DFT results

| crystal | space group | case | functional | electron affinity [eV] |
|---|---|---|---|---|
| GaIn2AsSb2 (100) surface | I-4m2, no. 119 | slab thickness = 6.6 Å | DFT (PBEsol) | 4.40 |